| compound | space group | system | theory | remark | result |
|---|---|---|---|---|---|
| FeYB | P4/nmm, #129 | - | r2SCAN+rVV10 | - | density of states N(E) averaged over approximately E_F ± 0.4 eV 0.570 states/eV per atom; spin polarization near the Fermi level -29.93 %; largest local spin magnetic moment μ_spin 1.834 μB |
| Cs3FrBr4Cl4 | Amm2, #38 | - | PET-MAD-S 1.6 (machine-learned potential) | - | average volume per atom 41.5 Å^3/atom |
| MgTi2Rh3 | P4/mmm | - | OFR2 | - | density of states N(E) averaged over approximately E_F ± 0.2 eV 0.740 states/eV per atom |
| Pd2CoCuAs2 | P-4m2, #115 | - | PET-OMat-S (machine-learned potential) | doubtful: the cell is unstable against strain in DFT | elastic stiffness constant C11 160.6 GPa; elastic stiffness constant C12 113.9 GPa; elastic stiffness constant C13 119.3 GPa; elastic stiffness constant C33 229.4 GPa; elastic stiffness constant C44 -24.21 GPa |
| AlZn3Mg2 | R-3m, #166 | - | PBEsol | without LO-TO splitting | top zone-centre optical mode 348 1/cm |
| Pt2NbMg | P4/mmm, #123 | - | LDA | without LO-TO splitting | top zone-centre optical mode 310 1/cm |
| Na4LiI5 | R-3m | - | r2SCAN+SOC | doubtful: it includes the strain energy of another functional's geometry | heat of formation -1.56 eV atom⁻¹ |
| SnSi11 | P-4m2, #115 | - | HSE06 | - | calculated energy gap 0.87 eV |
| GaAlCa2Sb2O10 | C2, #5 | - | r2SCAN+D3(BJ) | doubtful: it includes the strain energy of another functional's geometry | heat of formation -2.51 eV atom⁻¹ |
| GaAl2P2Sb | I-4m2 | +1% biaxial strain in the (001) plane | r2SCAN | - | average volume per atom 23.4 Å^3/atom |
| Ag2CuC3N3S3 | Cm, #8 | +3.6% (001) biaxial strain, out-of-plane dimension fixed | r2SCAN | - | ε(0) 6.5 |
| GaBa2O3Cl | P4/nmm, #129 | at the lattice parameters of Ba2InO3Cl | PBEsol | without LO-TO splitting | top zone-centre optical mode 615 1/cm |
| ScNaSSe | P3m1, #156 | - | WC | - | heat of formation -1.70 eV atom⁻¹ |
| RhSrNaF6 | P312, #149 | - | PET-MAD-S 1.6 (machine-learned potential) | without LO-TO splitting | top zone-centre optical mode 524 1/cm |
| MgNaRbSe2 | I-4m2, #119 | - | TPSS | - | calculated energy gap 2.24 eV |
| MoNb4Hf | Amm2, #38 | - | SevenNet-0 (machine-learned potential) | - | heat of formation -0.05 eV atom⁻¹ |
| Rh2SrB2N | I4/mmm, #139 | - | HSEsol | - | average volume per atom 12.1 Å^3/atom |
| LiMgBO3 | P-1 | on the lattice of LiCdBO3 | r2SCAN+D3(BJ)-ATM | - | ε_∞ (isotropic average) 2.522; n_∞ (orientational average) 1.588 |
| Sr2AgO2Br | R-3m | - | r2SCAN | - | lowest zone-centre optic mode frequency (negative when imaginary) 54.06 1/cm; directionally averaged lattice thermal conductivity κ_L at 300 K 4.528 W/(m K); 300 K lattice thermal conductivity (LTC) transverse to the c axis 4.778 W/(m K); phonon thermal conductivity along the c-axis at 300 K 4.028 W/(m K); isotropic average of the lattice thermal conductivity tensor at 300 K in the absence of isotopic disorder 4.574 W/(m K) |
| Al3NPAs | P3m1, #156 | under 4 GPa | vdW-DF3-opt2 | - | average volume per atom 17.1 Å^3/atom |
| GaBAsSb | Cc, #9 | - | PET-OMAD-S (machine-learned potential) | - | Debye temperature from elastic wave velocities 362.4 K |
| Pd3Ge | I4/mcm, #140 | - | r2SCAN+SOC | - | calculated energy gap 0.00 eV |
| Cd5ZnTe2S2Se2 | Cm | - | HISS+SOC | - | calculated energy gap 1.51 eV |
| NbBSe | R-3m, #166 | - | r2SCAN+D3(BJ)-ATM | - | heat of formation -0.93 eV atom⁻¹ |
| MgHgZn3Se5 | R3m | - | r2SCAN | - | m_e* 0.11 m_e |
| AsTe2 | P-3m1 | - | r2SCAN | - | basal-plane ρλ 7.764 10⁻¹⁶ Ω m²; ρλ along the c-axis 6.545 10⁻¹⁶ Ω m² |
| L12 Ni3Ge | Pm-3m, #221 | -1.5% (111) biaxial strain | LDA | without LO-TO splitting | top zone-centre optical mode 338 1/cm |
| Ba3CoO6 | C2/m | - | HSE06 | - | largest local spin magnetic moment μ_spin 1.711 μB |
| RuTlLiH6 | P312, #149 | - | SCAN | doubtful: it includes the strain energy of another functional's geometry | heat of formation -0.01 eV atom⁻¹ |
| K2MgGeS4 | I-42m | - | PBEsol | - | lowest zone-centre optic mode frequency (negative when imaginary) 90.05 1/cm; ε_∞ (isotropic average) 4.536; n_∞ (orientational average) 2.130; optical birefringence (extraordinary minus ordinary) 0.136 |
| NaVI3 | P63/mmc | - | r2SCAN | not the ground state | total magnetic moment per atom 0.60 μB/atom |
| Co3RhRu2Ta2 | C2/m, #12 | - | r2SCAN | - | average volume per atom 13.2 Å^3/atom |